* caesium lead bromide (space group #63): PBEsol energy of formation -1.4 eV/atom
* ordered Ta0.5Nb0.5N (space group #156): HSE06 energy of formation -1.2 eV/atom
* SrCa5Zn4 (space group P4/mmm): PET-OMat-S (machine-learned potential) energy of formation -0.2 eV/atom
* Na3LiRu4O8 (space group #12): PBEsol energy of formation -1.0 eV/atom
* Cu2MoBr6 (space group R-3): LDA (remark: doubtful: it includes the strain energy of another functional's geometry) energy of formation -0.6 eV/atom
* ZnAs2F12 (space group P-1), sheet, 1 layer: PET-MAD-S 1.6+D3(BJ) (machine-learned potential) energy of formation -2.3 eV/atom
* Zr2ZnN (space group #63): MACE-MPA-0 (machine-learned potential) energy of formation -1.0 eV/atom
* SrNiIn4 (space group #63): r2SCAN+rVV10 energy of formation -0.4 eV/atom
* BaPb2S3 (space group #164): r²SCAN energy of formation -1.3 eV/atom
* TaMnRh6 (space group #123): BEEF-vdW energy of formation -0.4 eV/atom
* Ni4CuAuAl10 (space group #5): r²SCAN energy of formation -0.3 eV/atom
* Li2PdBr6 (space group #162): rVV10 energy of formation -1.1 eV/atom
* CdHg2STe2 (space group Imm2): rSCAN (remark: doubtful: it includes the strain energy of another functional's geometry) energy of formation -0.3 eV/atom
* Ta2CN (space group #187): r²SCAN energy of formation -0.8 eV/atom
* Pb4CdS5 (space group I4/m): PBEsol energy of formation -0.5 eV/atom
* Cu3Al2GaTe6 (space group #157): PET-OMat-S (machine-learned potential) energy of formation -0.3 eV/atom
* Ti4Ag5Au (space group #38): MACE-MPA-0 (machine-learned potential) energy of formation 0.0 eV/atom
* Pt6Cu3NiAl6 (space group #107): PBEsol energy of formation -0.5 eV/atom
* ZrTiCu (space group I4mm): r2SCAN-L (remark: doubtful: it includes the strain energy of another functional's geometry) energy of formation -0.1 eV/atom
* Ir2ZnGa (space group #123): LDA (remark: doubtful: it includes the strain energy of another functional's geometry) energy of formation -0.3 eV/atom
* Mg3ZnBi2Sb2N8 (space group #1): MACE-MPA-0+D3(BJ) (machine-learned potential) (remark: doubtful: it relaxed to a cell whose proportions differ from the given one's by over 8%) energy of formation -0.2 eV/atom
* Zr4TaNbSi4 (space group #83): LDA energy of formation -0.9 eV/atom
* Cu3Sn (space group #221): PBEsol energy of formation 0.0 eV/atom; vs measured: Cu3Sn (ε): formation enthalpy = -31 kJ/mol (298 K)
* BaSiTe3 (space group P-1): MS0 energy of formation -0.8 eV/atom